First-principles data

Q: What does r²SCAN+rVV10 give for the etch step Cl2(g) → Cl (on 1 O) + Cl (on 1 Ti) (Cl2 breaking its Cl-Cl bond) on (110)-oriented rutile TiO2 with a bare surface (in-plane supercell area: 1.15 nm2) (remark: not checked against measurements; sensitive to the slab's thickness)?
A: The binding energy of the reactant on the surface before reaction (negative if bound) is -0.58 eV and the ΔE_rxn (separated reactants → product) is -0.74 eV.

Q: What does HSE06-D3(BJ)//r²SCAN+rVV10 give for the reaction O-Zr(C5H5)(NMe2)2* + NH2 → O-Zr(C5H5)(NMe2)(NMeCH2)* + NH3 (hydrogen abstraction by a radical; following O-H* + ZrCp(NMe2)3 → O-Zr(C5H5)(NMe2)2* + HNMe2; the grafted Zr is bonded to one O of the surface) on α-cristobalite SiO2(101) slab with 4.9 single Si–OH groups per square nanometer of surface (computational cell spanning 1.63 nm^2) (remark: not checked against measurements; no other adsorption site was searched)?
A: The reactant Ead (negative for exothermic adsorption) is -0.19 eV.

Task: estimate the HSE06-D3(BJ)//r²SCAN+rVV10 result for the etch step (*Si)SiF3 + H2O(g) → *SiH + SiF3(OH)(g) (H2O breaking the last Si-Si back bond; once the site has reacted with 2 F2) on Si(111), with one F on each top Si atom (1.15 nm² cell) (remark: not checked against measurements; an adsorbed atom starts beneath the surface).
Answer: initial-state adsorption energy Ead (negative for binding) -0.31 eV

Task: estimate the r²SCAN+rVV10 result for the reaction SiH4(g) → SiH3* + H* (dissociative adsorption) at the two atoms of one dimer (bare Ge and bare Ge) on clean Ge(001)-2×1, strained by +1.5% in its plane (2.64 nm² cell) (remark: not checked against measurements).
Answer: pre-reaction adsorption energy, negative when bound -0.37 eV and reaction energy ΔE, separated reactants → product -1.55 eV

Q: What does RPBE//r²SCAN+rVV10 give for the etch step (*N)2(*NH)GeF + HF(g) → (*N)2GeF2···*NH2 (HF adding across the Ge-N back bond (to *NH); Ge in place of the reacting Si atom) on β-Si3N4(0001) slab capped with 6.0 NH2/nm² and 6.0 NH/nm² (lateral cell size: 1.50 nm²) (remark: not checked against measurements)?
A: The initial-state adsorption energy Ead (negative for binding) is -0.49 eV and the ΔE (separated reactants → product) is 0.45 eV.

Q: What does RPBE//r²SCAN+rVV10 give for the etch step (*C)3SiH + HCl(g) → (*C)3SiCl + H2(g) (HCl replacing H) on 4H-SiC(0001) surface with each topmost Si atom terminated by one H atom (lateral cell size: 0.98 nm²) (remark: not checked against measurements; on the hexagonally stacked one of this polytype's two terraces)?
A: The initial-state adsorption energy Ead (negative for binding) is 0.03 eV, the energy of the separated products relative to the separated reactants is -0.61 eV, the E(adsorbed products) − E(separated reactants) is -0.61 eV and the desorption energy E_des of the volatile product is 0.00 eV.

Q: What does HSE06-D3(BJ)//r²SCAN+rVV10 give for the reaction GeH4(g) → GeH3* + H* (dissociative adsorption) at neighbouring atoms of two dimers in one row (bare Ge and bare Ge) on clean Si(001)-2×1 (2.36 nm² cell) (remark: not checked against measurements)?
A: The pre-reaction adsorption energy, negative when bound is -0.49 eV.

Task: estimate the HSE06-D3(BJ)//r²SCAN+rVV10 result for the ligand transfer F* + TiCl4 → Cl* + TiFCl3, which hands Cl to a top Al atom (originally bonded to 2 O and 2 F) on a-Al2O3 with an areal fluorine density of 7.2×10¹⁴ cm⁻² (in-plane supercell area: 1.11 nm2) (remark: not checked against measurements; one patch of a glass that a learned potential made; the surface is metastable, as it has a lower form).
Answer: binding energy of the reactant on the surface before reaction (negative if bound) -0.90 eV, net reaction energy including product desorption, relative to the separated reactants -0.02 eV, reaction energy to the adsorbed products, referenced to the separated reactants, excluding desorption -1.03 eV and desorption energy of the volatile product 1.01 eV